Formula & Case & Method & Remark & Relaxation energy (charge +1, from the geometry of charge 0) [eV] \\
\hline
beta-Si$_{3}$N$_{4}$ & Zn$_{Si}$, total spin moment of 1 μB in the +1 charge state and 2 μB in the 0 charge state & DFT-r2SCAN & the spin is unsure; a lower electronic state was found; one charge would lose its carrier to a band; from an extrapolated curve; such values missed their lab check & 4.94 \\